near-interface C dangling bond (three C–Si back bonds) in polar-face 4H-SiC/SiO$_{2}$ after S addition, 1.0 Å inside 4H-SiC from interface 2, SiO$_{2}$/4H-SiC on the (000-1) C face
functional: HISS
remark: one site in one model; shallow levels aren't counted; a lower structure may be missing
favoured charge state with the Fermi energy at the 4H-SiC VBM: 1 e
most stable charge state when E$_{F}$ lies at the CBM of 4H-SiC: -1 e